Calculated properties

[rev-vdW-DF2] the sublimation In2(mmp)2(Me)4(s) → In2(mmp)2(Me)4(g), molecular crystal, space group P21/c, 2 formula units per primitive cell (remark: this method missed its lab check on differences between like compounds): change in zero-point energy on sublimation = -3.0 kJ/mol
[r²SCAN+rVV10//rev-vdW-DF2] SiH3N(CH3)2 adsorbed on Si-terminated CoSi2(111) precovered with 0.7 iPr-dad per nm², 1.49 nm² cell, iPr-dad: 1,4-diisopropyl-1,4-diazabutadiene (remark: the same calculation in rev-vdW-DF2 missed its lab check on clean surfaces; it may split as it lands): adsorption energy (negative if bound) = -1.05 eV